Within GGA-PBE, InGaAlN3 (P3m1) is found to have a m_h* (harmonic average over directions) of 0.527 m₀. damiaoite (PtIn2) was studied in GGA-PBE, where its bulk modulus B_0 equals 92 GPa. Within EAM (force field), Ta6Mo (C2/m) (+2% uniaxial strain along [010]) is found to have a volume of 18 Å3/atom. ordered InGa0.5Al0.5O3 (P-6m2, no. 187) was studied in GGA-PBEsol, where its arithmetic mean of the Voigt and Reuss shear moduli equals 83.28 GPa, its VRH Young's modulus equals 218.2 GPa, its elastic tensor component C11 equals 289.3 GPa, its elastic tensor component C12 equals 152.5 GPa and its elastic tensor component C13 equals 135.9 GPa. cubic AlF3 (+2% biaxial strain in the (001) plane, other dimensions held) was studied in GGA-PBEsol, where its average electron effective mass equals 0.54 m₀. Within PET-OMat-S (machine-learned potential), MnFe2Pt9 (P4/mmm, no. 123) is found to have a volume of 15 Å3/atom. Fe3CoPd3Ni5 (Pmm2) was studied in MACE-MPA-0 (machine-learned potential) (remark: without LO-TO splitting), where its highest-frequency Γ mode without LO–TO splitting equals 244 cm⁻¹. Co2PtNiSi4 (Pm, no. 6) (-1% biaxial strain in the (001) plane) was studied in PET-OMat-S (machine-learned potential), where its total energy per atom referenced to zero strain equals 2.322 meV per atom and its mean biaxial stress (tension positive) equals -2.979 GPa. YCoNb2O8 (P2/c, no. 13) was studied in PBE+U, where its total magnetic moment per atom equals 0.0 Bohr magnetons per atom. Within SevenNet-0 (machine-learned potential), BaCl2 (Fm-3m, no. 225) (on the lattice of SrCl2) is found to have an arithmetic mean of the Voigt and Reuss shear moduli of 12.75 GPa, a VRH Young's modulus of 35.69 GPa, an elastic tensor component C11 of 81.49 GPa, an elastic tensor component C12 of 48.24 GPa, an elastic tensor component C44 of 10.66 GPa and a ν_H of 0.400. Within GGA-PBEsol, TaCrAlC (P-3m1, no. 164) (at 5 GPa) is found to have a volume of 12 Å3/atom. Within PBE+D3, ordered Ga0.625Al0.375Se (P3m1, no. 156) (+3% biaxial strain in the (0001) plane) is found to have an average electron effective mass of 0.10 m₀.